Formula, Space group, Case, Theory, Remark, Surface energy σ [J/m2]
AlSiCN(11-20) surface, "P3m1, no. 156", -, DFT-r2SCAN, -, 2.66
Mn₅Ir(131) surface, "Cmmm, no. 65", -, DFT-r2SCAN, -, 1.79
InRuO₄(310) surface, "I4₁md, no. 109", -, DFT-r2SCAN, may be polar, 1.14
Mn₂Fe₃Ge(10-13) surface, "P6₃/mmc, no. 194", -, DFT-r2SCAN, -, 1.77
Pb₁₅Zr₁₆VO₄₈(10-1) surface, "P1, no. 1", -, DFT-r2SCAN, perhaps lowered by a distortion, 0.90
Y₂Ru₅Ga₉(110) surface, "I4/mmm, no. 139", -, DFT-r2SCAN, -, 1.61
Tl2(IO3)3, P-1, (011) surface, DFT-r2SCAN, -, 0.30
LaRh6Sb4, P-6m2, (11-21) surface, DFT-r2SCAN, -, 1.26
ruthenium tetraboride(120) surface, "Pmmn, no. 59", -, DFT-r2SCAN, -, 2.42
YPt7Sb2, I4/mmm, (118) surface, DFT-r2SCAN, -, 1.19
GdMoO₄Cl(110) surface, "C2/m, no. 12", -, DFT-r2SCAN, -, 0.49
Hf₃CdC₂(0001) surface, "P6₃/mmc, no. 194", -, DFT-r2SCAN, -, 1.58